B2 N1 Rh2 Sr1 in I4/mmm (at 5 GPa) was studied in optPBE-vdW, where its volume equals 12.5 Å³/atom.
Within DFT (PBEsol), Ba1 Ca1 Sb1 in P4/nmm is found to have a volume of 35.6 Å³/atom.
Ge9 Si7 in P3m1 (+2.4% uniaxial strain along [0001]) was studied in HSE06 hybrid DFT, where its volume equals 22.0 Å³/atom.
Within HSE06 hybrid DFT, Ag1 La1 Si1 in I4₁md (+1.2% biaxial strain in the (001) plane) is found to have a volume of 24.2 Å³/atom.
Within DFT (PBEsol), Al3 Fe2 Ir1 in P4/mmm is found to have a volume of 12.1 Å³/atom.
Within r2SCAN meta-GGA, MgCdZn2S3Se in Cm is found to have a volume of 22.5 Å³/atom.
Within HSE06 hybrid DFT, Br1 Ca2 Cl5 Li2 in P1 is found to have a volume of 24.6 Å³/atom.
In3Ga5P8 in P3m1 was studied in r2SCAN meta-GGA, where its volume equals 22.3 Å³/atom.